Computed values

[r²SCAN] ZrRhBi (space group F-43m), (111) surface, ending in Bi over Rh: work function Φ = 4.49 eV
[r²SCAN] LaMgRh (space group Pnma), (100) facet, outermost layer half a layer of Mg, subsurface half a layer of Mg and La: surface energy per unit area = 0.91 J m-2
[r²SCAN+rVV10] Ti3Sn5S12 (space group Pm), (001) surface, ending in S over Sn and S, from the bulk band edges: electron affinity χ = 5.15 eV
[HSE06] parakeldyshite (Na2ZrSi2O7) (space group P-1), (110) facet, outermost layer O, subsurface Na, from the bulk band edges: electron affinity χ = 0.70 eV
[r²SCAN with HSE06 band edges] tetragonal STO (space group I4/mcm), vacant titanium site, in the growth that favours it most (remark: further charges may be stable; By its imaginary polar vibration the perfect crystal would distort at 0 K, and these numbers are for the undistorted form): formation energy (charge +2, Fermi level at VBM) = 3.40 eV, formation energy (charge +1, Fermi level at VBM) = 4.31 eV, formation energy (charge 0, Fermi level at VBM) = 5.44 eV, formation energy (charge -1, Fermi level at VBM) = 6.77 eV, formation energy (charge -2, Fermi level at VBM) = 8.50 eV, formation energy (charge -4, Fermi level at VBM) = 9.64 eV
[r²SCAN+rVV10] barium ditelluride (space group Pnma), (001) facet, outermost layer Te, subsurface Ba: theoretical band gap energy at the crystal face = 0.70 eV
[r²SCAN with HSE06 band edges] Bi4V2O11 (space group P-1), vacant bismuth site, site 2i at 0.25 0.47 0.66, in the growth that favours it most: energy of defect formation with the Fermi level at the gap centre = 2.45 eV
[r²SCAN] K2TeOF4 (space group Cmcm), (010) surface, ending in K over TeF4: mean tensile surface stress (τ_11 + τ_22)/2 = 0.0 N/m